First-principles data

Calculations on AlNb3Sb3Si2 (space group Pmmn, #59) with r²SCAN yield a shear modulus G of 102 GPa and a Young's modulus of 245 GPa.